| Crystal | Space group | Method | C33 [GPa] | C44 [GPa] | Voigt-Reuss-Hill Poisson ratio ν_VRH | Longitudinal sound speed in the polycrystalline material [km/s] | Polycrystalline shear wave velocity [km/s] | Debye characteristic temperature from elastic data [K] |
|---|---|---|---|---|---|---|---|---|
| SrCuBi | P-6m2 | HSE06 | 74.03 | 18.47 | 0.240 | 3.366 | 1.968 | 212.9 |